Computed values

| crystal | space group | functional | result |
|---|---|---|---|
| CaKI2Br | Cmcm, #63 | r2SCAN+rVV10 | density-of-states mass of the electrons 0.75 mₑ; electron mass in the lightest direction 0.36 mₑ; electron mass in the heaviest direction 1.67 mₑ; electrons' distance to the next band at their edge 0.35 eV; density-of-states mass of the holes 1.40 mₑ; hole mass in the lightest direction 1.07 mₑ |
| YOBr3 | P21, #4 | r2SCAN+rVV10 | formation energy -1.94 eV/atom |